Simulation summary

crystal & space group & functional & m_e* [m0] \\
\hline
orthorhombic ordered Sr0.25Ca0.75Te0.5S0.5 & No. 65 & r²SCAN & 0.36 \\